DFT results

- a-ZnSnO3, reaction Zn-O + NH3 → Zn-NH2 + H-O of one molecule with one Zn-O bond, one typical site with d(Zn–O) = 2.09 Å, CN(attacked Zn) = 4 O, CN(leaving O) = 2 Sn + 1 Zn, angles at O = 95° and 140° to this bond: PBE0-D3(BJ) on r2SCAN+rVV10 geometries (remark: a learned potential made the glass) computed E_g(Γ) before the molecule arrives 3.13 eV, computed Γ–Γ gap of the periodic cell at the reactant-complex geometry 3.15 eV, computed electronic gap of the cell at k = 0 in the transition state (TS) 2.88 eV, computed zone-center band gap of the reacted supercell 3.21 eV
- hydrogenated amorphous silicon, with 10% H (modelled as H12Si108), reaction Si-H + HCl → Si-Cl + H2 of one molecule with one Si-H bond, at one 1.49 Å bond picked for a low transition state, with the attacked Si bonded to H at 1.49, Si at 2.34, Si at 2.36 and Si at 2.37 Å, and the leaving H to 1 Si: PBE0-D3(BJ) on r2SCAN+rVV10 geometries (remark: a learned potential made the glass; the highest of 3 saddles; a higher saddle may lie on the way) computed electronic gap of the cell at k = 0 in the transition state (TS) 2.08 eV
- amorphous TiSi2O6, reaction Si-O + H2O → Si-OH + H-O of one molecule with one Si-O bond, at one 1.61 Å bond picked as typical, with the attacked Si bonded to 4 O, and the leaving O to 2 Si at an angle of 155° to the bond: PBE0-D3(BJ) on r2SCAN+rVV10 geometries (remark: a learned potential made the glass) computed E_g(Γ) before the molecule arrives 5.78 eV, computed Γ–Γ gap of the periodic cell at the reactant-complex geometry 5.79 eV, computed electronic gap of the cell at k = 0 in the transition state (TS) 5.73 eV, computed zone-center band gap of the reacted supercell 5.81 eV
- a-LaAlO3, reaction Al-O + NH3 → Al-NH2 + H-O of one molecule with one Al-O bond, attack on Al in one AlO4 unit, breaking a representative 1.81 Å bond to O with 2 Al and 2 La neighbors at 94°, 97° and 158° to that bond: PBE0-D3(BJ) on r2SCAN+rVV10 geometries (remark: a learned potential made the glass; the attacked bond doesn't fully break; the search may have missed a lower form) computed zone-center band gap of the reacted supercell 5.89 eV
- a-Zn2SiO4, reaction Zn-O + HF → Zn-F + H-O of one molecule with one Zn-O bond, one typical site with d(Zn–O) = 1.95 Å, CN(attacked Zn) = 4 O, CN(leaving O) = 1 Si + 2 Zn, angles at O = 109° and 135° to this bond: PBE0-D3(BJ) on r2SCAN+rVV10 geometries (remark: a learned potential made the glass; the attacked bond doesn't fully break; a higher saddle may lie on the way) computed electronic gap of the cell at k = 0 in the transition state (TS) 4.89 eV
- a-HfAl2O5, reaction Hf-O + NH3 → Hf-NH2 + H-O of one molecule with one Hf-O bond, one typical site with d(Hf–O) = 2 Å, CN(attacked Hf) = 7 O, CN(leaving O) = 1 Al + 2 Hf, angles at O = 103° and 121° to this bond: PBE0-D3(BJ) on r2SCAN+rVV10 geometries (remark: a learned potential made the glass) computed E_g(Γ) before the molecule arrives 6.57 eV, computed Γ–Γ gap of the periodic cell at the reactant-complex geometry 6.41 eV
- carbon-bridged OSG (SiCOH) with bridging CH2:O = 1:3 (model Si32C16O48H32), reaction Si-O + CH3OH → Si-OCH3 + H-O of one molecule with one Si-O bond, one bond chosen as representative, 1.62 Å long, coordination 4 O at the attacked Si and 2 Si at the leaving O, angle at that O 128°: r2SCAN+rVV10 (remark: the glass is a bond-switching model) computed E_g(Γ) before the molecule arrives 5.43 eV, computed Γ–Γ gap of the periodic cell at the reactant-complex geometry 4.89 eV, computed electronic gap of the cell at k = 0 in the transition state (TS) 5.32 eV, computed zone-center band gap of the reacted supercell 5.29 eV
- a-In2O3, reaction In-O + H2S → In-SH + H-O of one molecule with one In-O bond, one representative bond, d(In–O) = 2.15 Å, forming ∠In–O–In = 90° and 119°, attacked In bound to 6 O, leaving O to 3 In: PBE0-D3(BJ) on r2SCAN+rVV10 geometries (remark: a learned potential made the glass) computed E_g(Γ) before the molecule arrives 2.79 eV
- a-La2Si2O7, reaction Si-O + CH3OH → Si-OCH3 + H-O of one molecule with one Si-O bond, one bond chosen as representative, 1.66 Å long, coordination 4 O at the attacked Si and 2 Si at the leaving O, angle at that O 118°: PBE0-D3(BJ) on r2SCAN+rVV10 geometries (remark: a learned potential made the glass) computed E_g(Γ) before the molecule arrives 6.96 eV, computed Γ–Γ gap of the periodic cell at the reactant-complex geometry 6.86 eV, computed electronic gap of the cell at k = 0 in the transition state (TS) 6.74 eV, computed zone-center band gap of the reacted supercell 6.84 eV
- amorphous AlN, reaction Al-N + CH3OH → Al-OCH3 + H-N of one molecule with one Al-N bond, at one 1.89 Å bond picked as typical, with the attacked Al bonded to 4 N, and the leaving N to 4 Al at angles of 100°, 121° and 122° to the bond: r2SCAN+rVV10 (remark: a learned potential made the glass) computed E_g(Γ) before the molecule arrives 2.61 eV
- amorphous Al3O3N, reaction Al-N + H2 → Al-H + H-N of one molecule with one Al-N bond, at one 1.97 Å bond picked as typical, with the attacked Al bonded to 3 O and 2 N, and the leaving N to 4 Al at angles of 88°, 98° and 124° to the bond: PBE0-D3(BJ) on r2SCAN+rVV10 geometries (remark: a learned potential made the glass) computed E_g(Γ) before the molecule arrives 5.61 eV, computed Γ–Γ gap of the periodic cell at the reactant-complex geometry 5.62 eV, computed electronic gap of the cell at k = 0 in the transition state (TS) 4.78 eV, computed zone-center band gap of the reacted supercell 5.43 eV
- sp²-bonded amorphous BN, reaction B-N + HBr → B-Br + H-N of one molecule with one B-N bond, one representative bond, d(B–N) = 1.44 Å, forming ∠B–N–B = 110° and 119°, attacked B bound to 3 N, leaving N to 3 B: PBE0-D3(BJ) on r2SCAN+rVV10 geometries (remark: the glass is a bond-switching model; the highest of 3 saddles) computed electronic gap of the cell at k = 0 in the transition state (TS) 4.09 eV
- a-InGaZnO4, reaction In-O + HBr → In-Br + H-O of one molecule with one In-O bond, one scissile bond of 2.19 Å picked for a low-energy TS, attacked In centre bearing 6 O, departing O bearing 1 Zn and 3 In at 93°, 98° and 128° to the scissile bond: PBE0-D3(BJ) on r2SCAN+rVV10 geometries (remark: a learned potential made the glass; the molecule falls apart with no barrier; the attacked bond doesn't fully break) computed zone-center band gap of the reacted supercell 3.21 eV
- non-crystalline SiOₓ of composition x = 1.75 (Si40O70 cell), reaction Si-O + H2 → Si-H + H-O of one molecule with one Si-O bond, attack on Si bonded to 2 O and 2 Si, at one 1.65 Å bond chosen for a low-energy TS, the leaving O linking 2 Si at 146°: PBE0-D3(BJ) on r2SCAN+rVV10 geometries (remark: the glass is a bond-switching model) computed E_g(Γ) before the molecule arrives 6.37 eV, computed Γ–Γ gap of the periodic cell at the reactant-complex geometry 6.37 eV, computed electronic gap of the cell at k = 0 in the transition state (TS) 6.48 eV, computed zone-center band gap of the reacted supercell 6.89 eV
- amorphous Hf2Si2O5N2, reaction Si-O + HBr → Si-Br + H-O of one molecule with one Si-O bond, at one 1.68 Å bond picked as typical, with the attacked Si bonded to 2 O and 2 N, and the leaving O to 1 Si and 2 Hf at angles of 92° and 127° to the bond: PBE0-D3(BJ) on r2SCAN+rVV10 geometries (remark: a learned potential made the glass) computed E_g(Γ) before the molecule arrives 4.85 eV
- a-Si2N2O, reaction Si-N + CH3OH → Si-OCH3 + H-N of one molecule with one Si-N bond, one representative bond, d(Si–N) = 1.72 Å, forming ∠Si–N–Si = 118° and 128°, attacked Si bound to 4 N, leaving N to 3 Si: PBE0-D3(BJ) on r2SCAN+rVV10 geometries (remark: a learned potential made the glass; the attacked bond doesn't fully break) computed electronic gap of the cell at k = 0 in the transition state (TS) 5.02 eV, computed zone-center band gap of the reacted supercell 5.02 eV